Calculated properties

Within r2SCAN+D3(BJ)-ATM, tantalum on the tungsten site (TaW) (next to 6 Se) in a sheet of ordered W₀.₄Mo₀.₆S₀.₄Se₁.₆ (x_Ta = 16.7%) is found to have a vacuum work function of 5.59 eV.
rhombohedral V₂Mo₃(101̄1) (R3̄m) (7.2 Å slab) was studied in PBEsol, where its vacuum work function equals 3.80 eV.